Simulation summary

| Formula | Space group | System | Method | Result |
|---|---|---|---|---|
| alpha-tin monoxide | - | In_Sn–Y_Sn pair, in the q = 0 charge state | r²SCAN | Bader charge of one Sn atom 4.2 Å from the defect center 1.29 e; average partial charge from Bader analysis of 2 tin atoms 4.6 Å away from the defect center 1.32 e; Bader charge of one Sn atom 4.7 Å from the defect center 1.32 e; Bader charge of one Sn atom 4.8 Å from the defect center 1.32 e; Bader charge of one Sn atom 5.3 Å from the defect center 1.32 e |
| NbC | Fm-3m | Sn migration by the vacancy mechanism, on Nb's site, paired with a vacancy of Nb | r²SCAN | Q_Bader(Sn), lowest-energy state 1.77 e; magnetic moment of Sn in the lowest-energy state 0 μB; defect-induced volume change upon relaxation, lowest-energy state 0.9 Å^3; d_min(Sn-C) in the lowest-energy configuration 2.22 Å |
| hexagonal tantalum nitride (TaN) | #189 | Sn diffusing interstitially | r²SCAN | Bader charge on Sn at the saddle point 0.04 e; magnetic moment of Sn at the transition state 0 μB; saddle-point relaxation volume 24.4 Å^3; shortest Sn-N interatomic distance at the saddle point 2.20 Å; shortest Sn-Ta interatomic distance at the saddle point 2.42 Å |